compound & symmetry & case & method & remark & result \\
\hline
SnZnO3 & C2/m & - & SCAN & doubtful & orientationally averaged effective hole mass (harmonic average) 1.607 m_e \\
W2CuLiNaO8 & P1 & - & PBE & - & average distance from Na to its 5 nearest neighbors 2.249 Å \\
L21 SnFeRu2 & - & (110) slab, 6.5 Å thick layer & PBEsol & - & work function Φ 4.66 eV \\
MoTeSe & - & nanosheet & LDA & - & orientationally averaged effective hole mass (harmonic average) 0.645 m_e \\
TaNbN2 & P-3m1 & (10-10) surface, 10.0 Å film & PBEsol & - & electronic DOS in a window of about ±0.2 eV centered on the Fermi energy 0.408 states/eV per atom \\
ordered BiSbS1.5Te1.5 & C2/m & - & optB88-vdW & without LO-TO splitting & highest optical phonon frequency at Γ 221 cm⁻¹ \\
HfGeZrTiO8 & P2 & - & r2SCAN+D3(BJ) & - & transverse sound velocity vt of the polycrystalline aggregate 3.088 km s⁻¹; θD from elastic constants 447.5 K \\
Cr2Ti3N5 & C2/m & (100) slab, 12.8 Å thick layer & PBEsol & - & magnetic moment per atom 0.31 μB/atom \\
GaAlP2 & P3m1 & neutral Ga vacancy, 36-atom cell & r2SCAN & doubtful: the moment doesn't fit the electron count, so bands are partly filled on this k-mesh & total magnetization of the cell 1.5 μ_B; largest local spin magnetic moment μ_spin 0.307 μ_B \\
PdTe2 & Pa-3 & neutral Te vacancy, 24-atom cell, Te-rich & PBE & doubtful: it includes the strain energy of another functional's geometry & defect formation enthalpy ΔHf 1.33 eV \\
In3PAsSb & Imm2 & (100) slab, 6.5 Å thick layer & MACE-MPA-0+D3(BJ) (machine-learned potential) & - & γ_surf 0.65 J m⁻² \\
Rb2MnS2 & Ibam & - & r2SCAN+rVV10 & not the ground state & largest local spin magnetic moment μ_spin 4.218 μ_B \\